Calculated properties

crystal; symmetry; theory; formation energy [eV per atom]
tetragonal lutetium lithium fluoride; -; LDA; -3.92
MoSnS₂Te₂; No. 164; rev-vdW-DF2; -0.29